Calculated properties

According to r²SCAN+D3(BJ), HfTiZr₂Se₂O₁₀ (Cm) has a mixing enthalpy with respect to Pm HfZrSeO₅ and Pm TiZrSeO₅ of -3.310 meV per atom.